Computed values

r2SCAN gives a Zn atom (bonded to 4 O; 2.25 Å from the defect) at an O vacancy holding two H (charge 0; as two H on metals; the missing O was bonded to 1 In, 1 Ga and 1 Zn; nearest metals Zn at 2.1 Å, Ga at 2.2 Å, In at 2.6 Å, Ga at 2.8 Å and Zn at 3.1 Å) in non-crystalline In–Ga–Zn oxide with [In]:[Ga]:[Zn] = 1:4:1 (remark: not checked against measurements; a learned potential made the glass; with the core hole its sign may differ) an initial-state Zn 1s binding-energy shift (relative to its element's mean in the defect-free film) of -0.17 eV and an initial-state Zn 1s binding-energy shift (relative to the same atom without the defect) of -0.22 eV.
r2SCAN predicts that a Zn atom (bonded to 4 O; 2.62 Å from the defect) at interstitial H (charge -1; as a hydroxyl; nearest metals Zn at 2.5 Å, Zn at 2.6 Å, Zn at 2.6 Å, In at 2.7 Å and In at 2.7 Å) in a-InZnO (In:Zn = 1:2) (remark: not checked against measurements; a learned potential made the glass; it may ionize in a larger cell; metals trap two of the electrons, and in HSE06 such forms are almost never as stable as charge +1; includes a lasting rearrangement of the glass; without the cell's charged background, about 0.2 eV higher per unit of positive charge; with the core hole its sign may differ) has an initial-state Zn 1s binding-energy shift (relative to its element's mean in the defect-free film) of -0.07 eV and an initial-state Zn 1s binding-energy shift (relative to the same atom without the defect) of 0.21 eV.
r2SCAN gives a Zn atom (bonded to 4 O; to 5 O without the defect; 2.63 Å from the defect) at interstitial H (charge -1; as a hydroxyl; nearest metals Zn at 2.3 Å, Zn at 2.3 Å, Zn at 2.6 Å, Zn at 2.7 Å and In at 2.8 Å) in non-crystalline In–Ga–Zn oxide with [In]:[Ga]:[Zn] = 1:3:6 (remark: not checked against measurements; a learned potential made the glass; metals trap two of the electrons, and in HSE06 such forms are almost never as stable as charge +1; without the cell's charged background, about 0.2 eV higher per unit of positive charge; with the core hole its sign may differ) an initial-state Zn 1s binding-energy shift (relative to its element's mean in the defect-free film) of 0.19 eV and an initial-state Zn 1s binding-energy shift (relative to the same atom without the defect) of 0.29 eV.
r2SCAN predicts that a Zn atom (bonded to 4 O; 3.74 Å from the defect) at an O vacancy (charge 0; the missing O was bonded to 3 Ga; nearest metals Ga at 1.4 Å, Ga at 1.7 Å, Ga at 2.4 Å, Zn at 3.4 Å and Zn at 3.7 Å) in a-GaZnO (Ga:Zn = 1:2) (remark: not checked against measurements; a learned potential made the glass; includes a lasting rearrangement of the glass; with the core hole its sign may differ) has an initial-state Zn 1s binding-energy shift (relative to its element's mean in the defect-free film) of -0.27 eV and an initial-state Zn 1s binding-energy shift (relative to the same atom without the defect) of -0.28 eV.
r2SCAN gives a Zn atom (bonded to 5 O; to 4 O without the defect; 3.99 Å from the defect) at an O vacancy holding one H (charge +1; as H on metal; the missing O was bonded to 2 In and 1 Ga; nearest metals Ga at 1.8 Å, In at 2.5 Å, In at 2.5 Å, Zn at 3.2 Å and In at 3.6 Å) in amorphous In-Ga-Zn oxide (In:Ga:Zn = 5:1:6) (remark: not checked against measurements; a learned potential made the glass; without the cell's charged background, about 0.2 eV higher per unit of positive charge; with the core hole its sign may differ) an initial-state Zn 1s binding-energy shift (relative to its element's mean in the defect-free film) of 0.01 eV and an initial-state Zn 1s binding-energy shift (relative to the same atom without the defect) of 0.03 eV.
r2SCAN predicts that a Zn atom (neighbours O at 1.89, 1.96 and 1.97 Å; H at 1.73 Å; nearest metal In at 2.98 Å; 1.73 Å from the defect) at interstitial H (charge -1; as H on metal; nearest metals Zn at 1.7 Å, In at 2.1 Å, In at 2.2 Å, In at 3.0 Å and In at 3.0 Å) in a-InZnO (In:Zn = 2:1) (remark: not checked against measurements; a learned potential made the glass; usually not the lowest form at this charge; without the cell's charged background, about 0.2 eV higher per unit of positive charge; with the core hole its sign may differ) has an initial-state Zn 1s binding-energy shift (relative to its element's mean in the defect-free film) of 0.23 eV and an initial-state Zn 1s binding-energy shift (relative to the same atom without the defect) of 0.14 eV.
r2SCAN predicts that a Zn atom (bonded to 4 O; 3.12 Å from the defect) at interstitial H (charge +1; as a hydroxyl; nearest metals In at 2.7 Å, In at 2.8 Å, Zn at 2.8 Å, Zn at 2.8 Å and Ga at 3.1 Å) in amorphous In-Ga-Zn oxide (In:Ga:Zn = 2:1:3) (remark: not checked against measurements; a learned potential made the glass; includes a lasting rearrangement of the glass; without the cell's charged background, about 0.2 eV higher per unit of positive charge; with the core hole its sign may differ) has an initial-state Zn 1s binding-energy shift (relative to its element's mean in the defect-free film) of 0.32 eV and an initial-state Zn 1s binding-energy shift (relative to the same atom without the defect) of 0.06 eV.
r2SCAN gives a Zn atom (bonded to 4 O; 3.77 Å from the defect) at an O vacancy holding two H (charge 0; as two H on metals; the missing O was bonded to 4 Zn; nearest metals Zn at 1.6 Å, Zn at 2.1 Å, Zn at 2.1 Å, Zn at 2.7 Å and Zn at 3.5 Å) in amorphous Ga-Zn oxide (Ga:Zn = 1:5) (remark: not checked against measurements; a learned potential made the glass; includes a lasting rearrangement of the glass; with the core hole its sign may differ) an initial-state Zn 1s binding-energy shift (relative to its element's mean in the defect-free film) of -0.30 eV and an initial-state Zn 1s binding-energy shift (relative to the same atom without the defect) of -0.27 eV.
r2SCAN gives a Zn atom (bonded to 3 O and 1 H; to 4 O without the defect; 1.75 Å from the defect) at interstitial H (charge -1; as H on metal; nearest metals Zn at 1.7 Å, Zn at 1.7 Å, Zn at 1.7 Å, Zn at 3.3 Å and Zn at 3.4 Å) in a-InZnO (In:Zn = 1:5) (remark: not checked against measurements; a learned potential made the glass; usually not the lowest form at this charge; without the cell's charged background, about 0.2 eV higher per unit of positive charge; with the core hole its sign may differ) an initial-state Zn 1s binding-energy shift (relative to its element's mean in the defect-free film) of 0.49 eV and an initial-state Zn 1s binding-energy shift (relative to the same atom without the defect) of 0.48 eV.
r2SCAN predicts that a Zn atom (bonded to 4 O; 3.52 Å from the defect) at interstitial H (charge -1; as H on metal; nearest metals Zn at 1.6 Å, Zn at 1.7 Å, In at 3.0 Å, Zn at 3.0 Å and In at 3.1 Å) in a-InZnO (In:Zn = 1:3) (remark: not checked against measurements; a learned potential made the glass; the structure isn't a minimum in HSE06; usually not the lowest form at this charge; without the cell's charged background, about 0.2 eV higher per unit of positive charge; with the core hole its sign may differ) has an initial-state Zn 1s binding-energy shift (relative to its element's mean in the defect-free film) of -0.04 eV and an initial-state Zn 1s binding-energy shift (relative to the same atom without the defect) of -0.16 eV.
r2SCAN predicts that a Zn atom (bonded to 3 O and 2 H; to 4 O without the defect; 1.73 Å from the defect) at an O vacancy holding two H (charge 0; as two H on metals; the missing O was bonded to 2 Ga and 1 Zn; nearest metals Ga at 1.7 Å, Zn at 1.8 Å, Ga at 2.1 Å, Ga at 3.0 Å and Ga at 3.3 Å) in a-GaZnO (Ga:Zn = 2:1) (remark: not checked against measurements; a learned potential made the glass; with the core hole its sign may differ) has an initial-state Zn 1s binding-energy shift (relative to its element's mean in the defect-free film) of 0.36 eV and an initial-state Zn 1s binding-energy shift (relative to the same atom without the defect) of 0.43 eV.
r2SCAN predicts that a Zn atom (bonded to 3 O; to 4 O without the defect; 1.95 Å from the defect) at an O vacancy (charge 0; the missing O was bonded to 1 In and 3 Zn; nearest metals In at 1.5 Å, Zn at 1.9 Å, Zn at 2.2 Å, Zn at 2.9 Å and Zn at 3.3 Å) in amorphous In-Zn oxide (In:Zn = 1:1) (remark: not checked against measurements; a learned potential made the glass; with the core hole its sign may differ) has an initial-state Zn 1s binding-energy shift (relative to its element's mean in the defect-free film) of 0.74 eV and an initial-state Zn 1s binding-energy shift (relative to the same atom without the defect) of 0.72 eV.
r2SCAN predicts that a Zn atom (bonded to 4 O; 3.87 Å from the defect) at interstitial H (charge -1; as a hydroxyl; nearest metals Ga at 2.2 Å, Zn at 2.4 Å, Zn at 2.5 Å, Ga at 2.5 Å and Zn at 2.6 Å) in amorphous In-Ga-Zn oxide (In:Ga:Zn = 1:2:1) (remark: not checked against measurements; a learned potential made the glass; metals trap two of the electrons, and in HSE06 such forms are almost never as stable as charge +1; includes a lasting rearrangement of the glass; without the cell's charged background, about 0.2 eV higher per unit of positive charge; with the core hole its sign may differ) has an initial-state Zn 1s binding-energy shift (relative to its element's mean in the defect-free film) of -0.28 eV and an initial-state Zn 1s binding-energy shift (relative to the same atom without the defect) of -0.16 eV.
r2SCAN predicts that a Zn atom (bonded to 5 O; 2.29 Å from the defect) at an O vacancy holding one H (charge -1; as H on metal; the missing O was bonded to 1 In and 2 Ga; nearest metals Ga at 1.7 Å, Ga at 1.8 Å, In at 2.4 Å, Zn at 2.8 Å and Zn at 3.2 Å) in amorphous InGaZnO4 (remark: not checked against measurements; a learned potential made the glass; metals trap two of the electrons, and in HSE06 such forms are almost never as stable as charge +1; without the cell's charged background, about 0.2 eV higher per unit of positive charge; with the core hole its sign may differ) has an initial-state Zn 1s binding-energy shift (relative to its element's mean in the defect-free film) of -0.22 eV and an initial-state Zn 1s binding-energy shift (relative to the same atom without the defect) of -0.06 eV.
r2SCAN gives a Zn atom (neighbours O at 1.96, 2.00 and 2.02 Å; H at 1.65 Å; nearest metal Zn at 2.93 Å; 1.65 Å from the defect) at interstitial H (charge -1; as H on metal; nearest metals Zn at 1.7 Å, Zn at 1.7 Å, Zn at 3.2 Å, Ga at 3.3 Å and Ga at 3.3 Å) in a-GaZnO (Ga:Zn = 1:1) (remark: not checked against measurements; a learned potential made the glass; usually not the lowest form at this charge; without the cell's charged background, about 0.2 eV higher per unit of positive charge; with the core hole its sign may differ) an initial-state Zn 1s binding-energy shift (relative to its element's mean in the defect-free film) of 0.36 eV and an initial-state Zn 1s binding-energy shift (relative to the same atom without the defect) of 0.51 eV.
r2SCAN gives a Zn atom (bonded to 5 O; 3.68 Å from the defect) at interstitial H (charge -1; as H on metal; nearest metals Zn at 1.6 Å, Ga at 2.2 Å, Ga at 2.6 Å, Ga at 3.0 Å and Zn at 3.1 Å) in non-crystalline In–Ga–Zn oxide with [In]:[Ga]:[Zn] = 1:1:4 (remark: not checked against measurements; a learned potential made the glass; usually not the lowest form at this charge; includes a lasting rearrangement of the glass; without the cell's charged background, about 0.2 eV higher per unit of positive charge; with the core hole its sign may differ) an initial-state Zn 1s binding-energy shift (relative to its element's mean in the defect-free film) of 0.15 eV and an initial-state Zn 1s binding-energy shift (relative to the same atom without the defect) of 0.04 eV.